Computed values

MgCdSn2O6 in R3, -2% biaxial strain in the (0001) plane
functional: DFT (PBE)
m_e*: 0.23 m_0

Sr3HfZr2O9 in P4/mmm
functional: mBJ
m_e*: 0.64 m_0